Q: What does r2SCAN on HSE06 geometries give for C on Al's site next to F on O's site in α-Al2O3 [R-3c] (charge +3, spin 1/2, about C1 symmetry, nucleus: O with 3 Al at 1.80 to 1.85 Å, 2.65 Å from the atom with the most spin) (remark: in a test radical the isotropic part was over 25% off the all-electron value)?
A: The ¹⁷O isotropic hyperfine coupling constant is -9.21 MHz and the anisotropic ¹⁷O hyperfine coupling constant b (A∥ = a + 2b) is -7.92 MHz.

Q: What does DD-PBE0 on HSE06 geometries give for V_O–W_Hf in monoclinic hafnium dioxide [P2_1/c] (charge 0, spin 1, on the O site with 4 Hf at a mean 2.20 Å, about C1 symmetry, nucleus: O with 1 W at 2.16 Å and 3 Hf at 2.17 to 2.20 Å, 2.16 Å from the atom with the most spin)?
A: The ¹⁷O isotropic hyperfine coupling constant is 1.73 MHz, the anisotropic ¹⁷O hyperfine coupling constant b (A∥ = a + 2b) is 2.42 MHz, the e²qQ/h for ¹⁷O is -1.89 MHz and the spin-up minus spin-down electron count in the atom's Voronoi cell is 0.060 electrons.